DFT results

Formula  Space group  Case  Functional  Remark  Result  measured
hexagonal Na3FeAl9Si5  P-62m, hexagonal  -  DFT-PBE  -  maximum local spin moment 0.000 Bohr magnetons  -
hexagonal CsVI3  P63/mmc, hexagonal  antiferromagnetic order between adjacent (10-10) planes  DFT-r2SCAN  -  maximum local spin moment 2.680 Bohr magnetons; energy relative to the ferromagnetically initialized configuration -0.07 meV per V atom  CsVI3 (CsNiCl3 type, P63/mmc): ordered moment 1.64 μB (for V, neutron diffraction)
trigonal CdZnS2  P3m1, trigonal  -  GW (G₀W₀@PBEsol)  -  theoretical band-gap energy 2.37 eV  -
SnSiO4  Cmmm  +2.4% biaxial strain in the (001) plane  GW (G₀W₀@PBE)  -  theoretical direct gap Eg,dir 3.748 eV  -
monoclinic BiNi7O12  Cm, monoclinic  -  PBE+U  -  magnetic moment 0.35 μ_B/atom  -
trigonal B3AlN2Sb2  P3m1, trigonal  -  DFT-r2SCAN  -  mass density 5.118 g/cm³; average nearest-neighbor distance ⟨dNN⟩ 1.826 Å; a-axis length 3.332 Å; unit-cell edge length c 11.17 Å; average first-shell bond length around the Sb site 2.206 Å  -
cubic Y2TiAlO6  Fm-3m, cubic  -  DFT-PBE  -  DOS within ~0.2 eV of EF 0.424 states/eV per atom; spin polarization P close to the Fermi level 56.00 %; maximum local spin moment 0.327 Bohr magnetons  -
monoclinic Ba2LaNbS6  C2/m, monoclinic  -  WC  -  me* 0.43 m0  -
half-Heusler ScPtSb  -  -  revPBE  -  me* 1.16 m0  -
hexagonal KHgCO3F  P-6m2, hexagonal  -  PET-OMat-S (machine-learned potential)  -  elastic tensor component C44 13.25 GPa; Voigt-Reuss-Hill Poisson ratio ν_VRH 0.360; vL (polycrystal) 3.905 km s⁻¹; transverse acoustic velocity vT in polycrystalline form 1.828 km s⁻¹; θD^el 245.5 K  -
monoclinic Cu2InAlO4  C2/m, monoclinic  +0.5% isotropic strain within the (010) plane  PBE+U+D3  -  me* 0.44 m0  -
Ru4GeSn  P-6m2  on the lattice of Pt4GeSn  DFT-PBEsol  -  average nearest-neighbor distance ⟨dNN⟩ 2.581 Å; average first-shell bond length around the Ru site 2.865 Å  -
tetragonal KTi2CP  P4mm, tetragonal  -2.25% isotropic strain within the (110) plane  DFT-r2SCAN  doubtful  DOS within ~0.2 eV of EF 0.188 states/eV per atom  -
tetragonal MoSiC2  P-4m2, tetragonal  -  PET-OMat-S (machine-learned potential)  -  lowest optical phonon frequency at Γ (imaginary shown as negative) 210.8 cm-1  -
tetragonal BaFe2ZrO6  P4/mmm, tetragonal  -  DFT-r2SCAN  -  volume 11.4 Å³ per atom  -
orthorhombic TiNbVN3  Imm2, orthorhombic  -  DFT (LDA)  -  DOS within ~0.2 eV of EF 0.549 states/eV per atom  -